First-principles data

[r2SCAN+rVV10] RuCp2 adsorbed on bare W(110), undissociated, 0.88 molecules/nm² (remark: partly dissociated, with a bond stretched by over 18%): shortest bond from adsorbate Ru to surface W = 2.66 angstrom, shortest bond from adsorbate C to surface W = 2.23 angstrom, shortest bond from adsorbate H to surface W = 2.02 angstrom, largest Ru-C bond length change, adsorbed minus free molecule = 1.076 angstrom, largest C-H bond length change, adsorbed minus free molecule = 0.101 angstrom, largest Δd(C-C) on adsorption = 0.089 angstrom